First-principles data

- L10 VPt: TM density of states N(E) averaged over approximately EF ± 0.4 eV 0.799 states/eV per atom
- orthorhombic CaCe3Se2S2 in Pmm2, 2/2 SL: PBEsol magnetic moment per atom 0.30 μ_B/atom
- hexagonal BaCuSb in P6_3/mmc: r2SCAN bulk elastic modulus 49 GPa
- tetragonal MoWFe2Pt4 in P4/mmm, 1/1 SL: HISS magnetic moment per atom 0.88 μ_B/atom
- cubic LiCo2Si in Fm-3m: r2SCAN density of states N(E) averaged over approximately EF ± 0.4 eV 0.538 states/eV per atom, shear modulus (VRH average) 135.8 GPa, Hill Young's modulus EH 329.7 GPa, elastic constant C11 354.8 GPa, elastic constant C12 111.0 GPa, elastic constant C44 145.9 GPa
- orthorhombic Fe2Pd3Au in Cmmm: PET-OMat-S (machine-learned potential) enthalpy of formation -0.07 eV per atom
- monoclinic Sr2AlInSn3 in Cm, 1/1 SL: PBEsol enthalpy of formation -0.43 eV per atom
- cubic Cr3Sn in Pm-3n: PBEsol+DMFT calculated energy gap 0.00 eV
- TaSe2, sheet, two layers, turned 180°, Se over Se: r²SCAN+rVV10 E_vac − EF 4.81 eV
- anti-ThCr2Si2-type Gd2BiO2: optB88-vdW+U density of states N(E) averaged over approximately EF ± 0.4 eV 0.131 states/eV per atom, electron spin polarization in an energy window around EF -0.67 %, highest spin magnetic moment among all atomic sites 6.844 μ_B
- ScTiCuAl3 in P-6m2, 2 + 2 superlattice: LDA density of states N(E) averaged over approximately EF ± 0.4 eV 0.624 states/eV per atom
- orthorhombic LuScMn2Ru2Ge4 in C222: r2SCAN enthalpy of formation -0.59 eV per atom
- tetragonal LaPd2SbAs in P4/nmm: r²SCAN+SOC density of states N(E) averaged over approximately EF ± 0.4 eV 0.357 states/eV per atom
- rhombohedral ordered ScTe0.5S0.5 in R3m: PET-OMAD-S (machine-learned potential) atomic volume 20.4 Å3/atom
- tetragonal NiPdB in P4/nbm, 2/2 SL: r2SCAN enthalpy of formation -0.13 eV per atom
- trigonal NaAgCdSeS in P3m1, 2/2 SL: PBEsol enthalpy of formation -0.58 eV per atom